First-principles data

Q: What does r²SCAN give for YFeAl2 (Cmcm, No. 63)?
A: The formation energy from the elements is -0.33 eV/atom.